| Formula | Symmetry | Functional | Remark | Alloy formation enthalpy from the C2/m parent compounds BaSr4O5 and BaCa4O5 [meV per atom] |
|---|---|---|---|---|
| Ca2Sr2BaO5 | C2/m, no. 12 | r2SCAN+D3(BJ) | doubtful: it includes the strain energy of another functional's geometry | 15.11 |